Calculated properties

Zn2SrN2 [P-3m1] / PBEsol / shear modulus (Hill average): 82.69 GPa / Young's modulus (Hill average): 202.4 GPa / elastic constant C11: 226.0 GPa / elastic constant C12: 57.01 GPa / elastic constant C13: 75.52 GPa